{"compound": "ScGaO3", "space_group": "P63cm", "system": "(11-20) surface, ending in Ga3O5 over O", "method": "r2SCAN", "E − E_VBM of occupied surface states [eV]": 0.18, "azimuthally averaged tensile surface stress [N/m]": 2.1}
{"compound": "KPrS2O8 (010)", "space_group": "P-1", "system": "O termination above O and K", "method": "r2SCAN", "remark": "4f levels left out", "E − E_VBM of occupied surface states [eV]": 0.17, "azimuthally averaged tensile surface stress [N/m]": 1.1}
{"compound": "cryolite-type sodium hexafluoroscandate (10-1)", "system": "F termination above F", "method": "r2SCAN", "E − E_VBM of occupied surface states [eV]": 0.21, "depth of empty surface states below the conduction band minimum [eV]": 0.66, "azimuthally averaged tensile surface stress [N/m]": 0.1}
{"compound": "CaNiC2O6 (10-14)", "space_group": "R-3", "system": "O termination above O and C", "method": "r²SCAN+U", "E − E_VBM of occupied surface states [eV]": 0.30, "depth of empty surface states below the conduction band minimum [eV]": 0.41, "azimuthally averaged tensile surface stress [N/m]": 1.2}
{"compound": "AlBa3As3 (201)", "space_group": "Cmce", "system": "Ba termination above As, Ba, As, Al, Ba, As and Ba", "method": "r²SCAN+rVV10", "E − E_VBM of occupied surface states [eV]": 0.12, "azimuthally averaged tensile surface stress [N/m]": 0.6}
{"compound": "hexagonal perovskite barium nickelate (10-10)", "system": "Ba termination above O", "method": "r²SCAN+U", "E − E_VBM of occupied surface states [eV]": 0.16, "azimuthally averaged tensile surface stress [N/m]": 1.3}
{"compound": "MgNa2Cl4 (010)", "space_group": "Pbam", "system": "Cl termination above Na", "method": "r2SCAN", "E − E_VBM of occupied surface states [eV]": 0.14, "depth of empty surface states below the conduction band minimum [eV]": 0.20, "azimuthally averaged tensile surface stress [N/m]": -0.1}
{"compound": "olivine-type Mg2SiS4 (201)", "system": "S termination above a half layer of Mg, MgS and S", "method": "r2SCAN", "E − E_VBM of occupied surface states [eV]": 0.23, "azimuthally averaged tensile surface stress [N/m]": 0.4}
{"compound": "In2Si2O7", "space_group": "C2/m", "system": "(110) surface, ending in 2 O over In", "method": "r2SCAN", "E − E_VBM of occupied surface states [eV]": 0.28, "depth of empty surface states below the conduction band minimum [eV]": 0.35, "azimuthally averaged tensile surface stress [N/m]": 3.5}
{"compound": "kutnohorite CaMnC2O6 (0001)", "system": "a half layer of Mn termination above CO3", "method": "r²SCAN+U", "E − E_VBM of occupied surface states [eV]": 0.29, "depth of empty surface states below the conduction band minimum [eV]": 1.04, "azimuthally averaged tensile surface stress [N/m]": -1.3}
{"compound": "LiCrP2O7 (lithium chromium pyrophosphate)", "space_group": "P21", "system": "(100) surface, O termination above O", "method": "r²SCAN+U", "E − E_VBM of occupied surface states [eV]": 0.38, "depth of empty surface states below the conduction band minimum [eV]": 0.93, "azimuthally averaged tensile surface stress [N/m]": -0.3}
{"compound": "Ni11Zn2O13 (011)", "space_group": "Immm", "system": "a half layer of Ni termination above O, Ni, O, Zn, O, Ni, O, Ni, O, Ni, O and Ni", "method": "r²SCAN+U", "E − E_VBM of occupied surface states [eV]": 0.68, "depth of empty surface states below the conduction band minimum [eV]": 0.60, "azimuthally averaged tensile surface stress [N/m]": 2.6}